Crystal; Symmetry; Case; Functional; Remark; Result
zinc-blende gallium(III) arsenide; #216; Nb incorporated on the Ga sublattice, lowest-energy configuration for each charge state; DD-r2SCAN; -; "lowest diagonal component of the elastic dipole tensor in its principal axes, for charge state +1 and a Fermi level at the valence band edge (positive if it swells the crystal) 3.9 eV; second-largest principal value of the elastic dipole tensor Pij at q = +1 with the Fermi level at the valence band edge (positive sign for expansion) 3.9 eV; elastic dipole tensor, max. principal value (q = +1, EF at VBM, > 0 for expansion) 5.5 eV"
rhombohedral LAO; #167; N incorporated on the O sublattice complexed with N incorporated on the O sublattice, lowest-energy configuration for each charge state; r2SCAN meta-GGA; "rough, as the host's stress is far from linear; the supercell may bias an open shell's anisotropy; not checked against measurements"; "lowest diagonal component of the elastic dipole tensor in its principal axes, for charge state +2 and a Fermi level at the valence band edge (positive if it swells the crystal) 4.1 eV; second-largest principal value of the elastic dipole tensor Pij at q = +2 with the Fermi level at the valence band edge (positive sign for expansion) 14.9 eV; elastic dipole tensor, max. principal value (q = +2, EF at VBM, > 0 for expansion) 18.1 eV"
sapphire (aluminum oxide); -; Ga incorporated on the Al sublattice complexed with C incorporated on the O sublattice, lowest-energy configuration for each charge state; r2SCAN meta-GGA; "the supercell may bias an open shell's anisotropy; not checked against measurements"; "algebraically smallest eigenvalue of Pij, the elastic dipole tensor, in the 0 charge state (positive if the crystal expands) 9.8 eV; P2 (q = 0), elastic dipole tensor eigenvalue with P1 ≤ P2 ≤ P3 (positive for expansion) 9.9 eV; highest principal component of the elastic dipole tensor, P_max (charge state 0, positive for expansion of the host) 19.2 eV"
α-quartz germania; -; interstitial H complexed with Al incorporated on the Ge sublattice, lowest-energy configuration for each charge state; DD-r2SCAN; "the supercell may bias an open shell's anisotropy; not checked against measurements"; "lowest diagonal component of the elastic dipole tensor in its principal axes, for charge state +1 and a Fermi level at the valence band edge (positive if it swells the crystal) -1.4 eV; second-largest principal value of the elastic dipole tensor Pij at q = +1 with the Fermi level at the valence band edge (positive sign for expansion) 1.1 eV; elastic dipole tensor, max. principal value (q = +1, EF at VBM, > 0 for expansion) 3.0 eV"
monoclinic hafnia; #14; interstitial Li complexed with Sn incorporated on the Hf sublattice, lowest-energy configuration for each charge state; DD-r2SCAN; not checked against measurements; "lowest diagonal component of the elastic dipole tensor in its principal axes, for charge state -1 and a Fermi level at the valence band edge (positive if it swells the crystal) 20.9 eV; second-largest principal value of the elastic dipole tensor Pij at q = -1 with the Fermi level at the valence band edge (positive sign for expansion) 23.6 eV; elastic dipole tensor, max. principal value (q = -1, EF at VBM, > 0 for expansion) 25.1 eV"
rock-salt magnesia; -; Na incorporated on the Mg sublattice complexed with B incorporated on the Mg sublattice, lowest-energy configuration for each charge state; HSE06 hybrid DFT; "the supercell may bias an open shell's anisotropy; not checked against measurements"; "lowest diagonal component of the elastic dipole tensor in its principal axes, for charge state +1 and a Fermi level at the valence band edge (positive if it swells the crystal) 5.3 eV; second-largest principal value of the elastic dipole tensor Pij at q = +1 with the Fermi level at the valence band edge (positive sign for expansion) 9.9 eV; elastic dipole tensor, max. principal value (q = +1, EF at VBM, > 0 for expansion) 13.0 eV"
HfZrO4; Pc; Sc on Hf's site next to W on Hf's site, an ordered alloy, in its lowest form at each charge; HSE06 hybrid DFT; "the supercell may bias an open shell's anisotropy; not checked against measurements"; "lowest diagonal component of the elastic dipole tensor in its principal axes, for charge state -1 and a Fermi level at the valence band edge (positive if it swells the crystal) -5.1 eV; second-largest principal value of the elastic dipole tensor Pij at q = -1 with the Fermi level at the valence band edge (positive sign for expansion) -1.6 eV; elastic dipole tensor, max. principal value (q = -1, EF at VBM, > 0 for expansion) -0.6 eV"
wurtzite zinc(II) oxide; -; Ir incorporated on the Zn sublattice, lowest-energy configuration for each charge state; HSE06 hybrid DFT; not checked against measurements; "lowest diagonal component of the elastic dipole tensor in its principal axes, for charge state +2 and a Fermi level at the valence band edge (positive if it swells the crystal) 6.6 eV; second-largest principal value of the elastic dipole tensor Pij at q = +2 with the Fermi level at the valence band edge (positive sign for expansion) 9.6 eV; elastic dipole tensor, max. principal value (q = +2, EF at VBM, > 0 for expansion) 15.3 eV"
zinc-blende gallium antimonide; #216; Sb vacancy complexed with Zn incorporated on the Ga sublattice, lowest-energy configuration for each charge state; r2SCAN meta-GGA; not checked against measurements; "lowest diagonal component of the elastic dipole tensor in its principal axes, for charge state +2 and a Fermi level at the valence band edge (positive if it swells the crystal) 7.1 eV; second-largest principal value of the elastic dipole tensor Pij at q = +2 with the Fermi level at the valence band edge (positive sign for expansion) 9.5 eV; elastic dipole tensor, max. principal value (q = +2, EF at VBM, > 0 for expansion) 9.5 eV"
HfSiO4; I41/amd; P on Si's site next to a vacancy of Hf, in its lowest form at each charge; HSE06 hybrid DFT; not checked against measurements; "lowest diagonal component of the elastic dipole tensor in its principal axes, for charge state -3 and a Fermi level at the valence band edge (positive if it swells the crystal) 10.0 eV; second-largest principal value of the elastic dipole tensor Pij at q = -3 with the Fermi level at the valence band edge (positive sign for expansion) 14.4 eV; elastic dipole tensor, max. principal value (q = -3, EF at VBM, > 0 for expansion) 14.5 eV"
diamond cubic Si; Fd-3m; Pt on Si's site next to interstitial Li, in its lowest form at each charge; HSE06 hybrid DFT; the spin is unsure; "lowest diagonal component of the elastic dipole tensor in its principal axes, for charge state +1 and a Fermi level at the valence band edge (positive if it swells the crystal) -3.3 eV; second-largest principal value of the elastic dipole tensor Pij at q = +1 with the Fermi level at the valence band edge (positive sign for expansion) -2.4 eV; elastic dipole tensor, max. principal value (q = +1, EF at VBM, > 0 for expansion) 12.3 eV"
zinc-blende indium(III) phosphide; #216; P-on-In antisite complexed with Be incorporated on the In sublattice, lowest-energy configuration for each charge state; HSE06 hybrid DFT; -; "algebraically smallest eigenvalue of Pij, the elastic dipole tensor, in the 0 charge state (positive if the crystal expands) -19.1 eV; P2 (q = 0), elastic dipole tensor eigenvalue with P1 ≤ P2 ≤ P3 (positive for expansion) -18.7 eV; highest principal component of the elastic dipole tensor, P_max (charge state 0, positive for expansion of the host) -9.5 eV"
beta-Ga2O3; C2/m; Fe on Ga's site next to Mg on Ga's site, in its lowest form at each charge; HSE06 hybrid DFT; "the supercell may bias an open shell's anisotropy; not checked against measurements"; "lowest diagonal component of the elastic dipole tensor in its principal axes, for charge state +1 and a Fermi level at the valence band edge (positive if it swells the crystal) -1.7 eV; second-largest principal value of the elastic dipole tensor Pij at q = +1 with the Fermi level at the valence band edge (positive sign for expansion) -0.8 eV; elastic dipole tensor, max. principal value (q = +1, EF at VBM, > 0 for expansion) -0.4 eV"
cubic scandia; -; Sc vacancy complexed with Al incorporated on the Sc sublattice, lowest-energy configuration for each charge state; HSE06 hybrid DFT; "the pair may not be bound; not checked against measurements"; "lowest diagonal component of the elastic dipole tensor in its principal axes, for charge state -3 and a Fermi level at the valence band edge (positive if it swells the crystal) -0.7 eV; second-largest principal value of the elastic dipole tensor Pij at q = -3 with the Fermi level at the valence band edge (positive sign for expansion) 1.4 eV; elastic dipole tensor, max. principal value (q = -3, EF at VBM, > 0 for expansion) 8.3 eV"
CuAu-I ordered InGaAs2; P-4m2; interstitial S, an ordered alloy, in the lowest form on its migration path; DFT (PBEsol); "a rival form or path lies close; not checked against measurements"; "algebraically smallest eigenvalue of Pij, the elastic dipole tensor, in the 0 charge state (positive if the crystal expands) 2.9 eV; P2 (q = 0), elastic dipole tensor eigenvalue with P1 ≤ P2 ≤ P3 (positive for expansion) 5.3 eV; highest principal component of the elastic dipole tensor, P_max (charge state 0, positive for expansion of the host) 15.2 eV"
cubic indium(III) oxide; -; Ti incorporated on the In sublattice complexed with C incorporated on the O sublattice, lowest-energy configuration for each charge state; DD-r2SCAN; "the supercell may bias an open shell's anisotropy; not checked against measurements"; "lowest diagonal component of the elastic dipole tensor in its principal axes, for charge state +2 and a Fermi level at the valence band edge (positive if it swells the crystal) -3.3 eV; second-largest principal value of the elastic dipole tensor Pij at q = +2 with the Fermi level at the valence band edge (positive sign for expansion) -0.7 eV; elastic dipole tensor, max. principal value (q = +2, EF at VBM, > 0 for expansion) 4.9 eV"
cubic yttria; #206; interstitial H complexed with Hf incorporated on the Y sublattice, lowest-energy configuration for each charge state; DD-r2SCAN; not checked against measurements; "algebraically smallest eigenvalue of Pij, the elastic dipole tensor, in the 0 charge state (positive if the crystal expands) -7.1 eV; P2 (q = 0), elastic dipole tensor eigenvalue with P1 ≤ P2 ≤ P3 (positive for expansion) -5.1 eV; highest principal component of the elastic dipole tensor, P_max (charge state 0, positive for expansion of the host) -2.6 eV"
2H-aluminum nitride; -; Zr incorporated on the Al sublattice complexed with O incorporated on the N sublattice, lowest-energy configuration for each charge state; HSE06 hybrid DFT; not checked against measurements; "lowest diagonal component of the elastic dipole tensor in its principal axes, for charge state -1 and a Fermi level at the valence band edge (positive if it swells the crystal) 9.6 eV; second-largest principal value of the elastic dipole tensor Pij at q = -1 with the Fermi level at the valence band edge (positive sign for expansion) 21.9 eV; elastic dipole tensor, max. principal value (q = -1, EF at VBM, > 0 for expansion) 23.1 eV"
anatase titania; #141; Y incorporated on the Ti sublattice complexed with F incorporated on the O sublattice, lowest-energy configuration for each charge state; DD-r2SCAN; not checked against measurements; "algebraically smallest eigenvalue of Pij, the elastic dipole tensor, in the 0 charge state (positive if the crystal expands) 18.1 eV; P2 (q = 0), elastic dipole tensor eigenvalue with P1 ≤ P2 ≤ P3 (positive for expansion) 20.0 eV; highest principal component of the elastic dipole tensor, P_max (charge state 0, positive for expansion of the host) 26.8 eV"
alpha-quartz SiO2; P3221; As on Si's site next to Ga on Si's site, in its lowest form at each charge; HSE06 hybrid DFT; "the supercell may bias an open shell's anisotropy; not checked against measurements"; "lowest diagonal component of the elastic dipole tensor in its principal axes, for charge state +1 and a Fermi level at the valence band edge (positive if it swells the crystal) -3.7 eV; second-largest principal value of the elastic dipole tensor Pij at q = +1 with the Fermi level at the valence band edge (positive sign for expansion) 1.0 eV; elastic dipole tensor, max. principal value (q = +1, EF at VBM, > 0 for expansion) 3.3 eV"
monoclinic ZrO2; P21/c; F on O's site next to Ge on Zr's site, in its lowest form at each charge; r2SCAN meta-GGA; not checked against measurements; "lowest diagonal component of the elastic dipole tensor in its principal axes, for charge state -1 and a Fermi level at the valence band edge (positive if it swells the crystal) 5.0 eV; second-largest principal value of the elastic dipole tensor Pij at q = -1 with the Fermi level at the valence band edge (positive sign for expansion) 9.9 eV; elastic dipole tensor, max. principal value (q = -1, EF at VBM, > 0 for expansion) 12.4 eV"
wurtzite beryllia; -; Li incorporated on the Be sublattice complexed with Li incorporated on the Be sublattice, lowest-energy configuration for each charge state; HSE06 hybrid DFT; not checked against measurements; "lowest diagonal component of the elastic dipole tensor in its principal axes, for charge state -1 and a Fermi level at the valence band edge (positive if it swells the crystal) 5.0 eV; second-largest principal value of the elastic dipole tensor Pij at q = -1 with the Fermi level at the valence band edge (positive sign for expansion) 18.9 eV; elastic dipole tensor, max. principal value (q = -1, EF at VBM, > 0 for expansion) 19.1 eV"
4H-silicon carbide; #186; Mg incorporated on the Si sublattice complexed with Mg incorporated on the Si sublattice, lowest-energy configuration for each charge state; DD-r2SCAN; "the spin is unsure; not checked against measurements"; "lowest diagonal component of the elastic dipole tensor in its principal axes, for charge state +1 and a Fermi level at the valence band edge (positive if it swells the crystal) 19.3 eV; second-largest principal value of the elastic dipole tensor Pij at q = +1 with the Fermi level at the valence band edge (positive sign for expansion) 22.7 eV; elastic dipole tensor, max. principal value (q = +1, EF at VBM, > 0 for expansion) 24.1 eV"
diamond (carbon); -; interstitial H complexed with substitutional Sn, lowest-energy configuration for each charge state; r2SCAN meta-GGA; -; "lowest diagonal component of the elastic dipole tensor in its principal axes, for charge state +1 and a Fermi level at the valence band edge (positive if it swells the crystal) 43.3 eV; second-largest principal value of the elastic dipole tensor Pij at q = +1 with the Fermi level at the valence band edge (positive sign for expansion) 60.1 eV; elastic dipole tensor, max. principal value (q = +1, EF at VBM, > 0 for expansion) 60.1 eV"
ZnTe; F-43m; Cl on Te's site next to interstitial H, in its lowest form at each charge; DD-r2SCAN; "the pair may not be bound; not checked against measurements"; "lowest diagonal component of the elastic dipole tensor in its principal axes, for charge state +2 and a Fermi level at the valence band edge (positive if it swells the crystal) 7.4 eV; second-largest principal value of the elastic dipole tensor Pij at q = +2 with the Fermi level at the valence band edge (positive sign for expansion) 8.7 eV; elastic dipole tensor, max. principal value (q = +2, EF at VBM, > 0 for expansion) 9.6 eV"
wurtzite gallium(III) nitride; -; interstitial H complexed with Fe incorporated on the Ga sublattice, lowest-energy configuration for each charge state; DD-r2SCAN; not checked against measurements; "lowest diagonal component of the elastic dipole tensor in its principal axes, for charge state +1 and a Fermi level at the valence band edge (positive if it swells the crystal) 7.1 eV; second-largest principal value of the elastic dipole tensor Pij at q = +1 with the Fermi level at the valence band edge (positive sign for expansion) 10.5 eV; elastic dipole tensor, max. principal value (q = +1, EF at VBM, > 0 for expansion) 10.5 eV"
boron nitride; #216; N vacancy complexed with Be incorporated on the B sublattice, lowest-energy configuration for each charge state; r2SCAN meta-GGA; not checked against measurements; "lowest diagonal component of the elastic dipole tensor in its principal axes, for charge state +1 and a Fermi level at the valence band edge (positive if it swells the crystal) 2.8 eV; second-largest principal value of the elastic dipole tensor Pij at q = +1 with the Fermi level at the valence band edge (positive sign for expansion) 11.2 eV; elastic dipole tensor, max. principal value (q = +1, EF at VBM, > 0 for expansion) 11.2 eV"
rock-salt zirconium mononitride; #225; Zr vacancy complexed with Ag incorporated on the Zr sublattice, at the energy minimum of the migration path; DFT (PBEsol); "a rival form or path lies close; not checked against measurements"; "lowest principal elastic dipole moment (positive sign: defect expands the lattice) -5.8 eV; intermediate eigenvalue of the elastic dipole tensor (positive for lattice expansion) 0.0 eV; maximum eigenvalue of the elastic dipole tensor Pij (positive = expansive) 0.0 eV"
rutile stannic oxide; -; Ga incorporated on the Sn sublattice complexed with F incorporated on the O sublattice, lowest-energy configuration for each charge state; r2SCAN meta-GGA; not checked against measurements; "algebraically smallest eigenvalue of Pij, the elastic dipole tensor, in the 0 charge state (positive if the crystal expands) -9.5 eV; P2 (q = 0), elastic dipole tensor eigenvalue with P1 ≤ P2 ≤ P3 (positive for expansion) -6.9 eV; highest principal component of the elastic dipole tensor, P_max (charge state 0, positive for expansion of the host) -0.2 eV"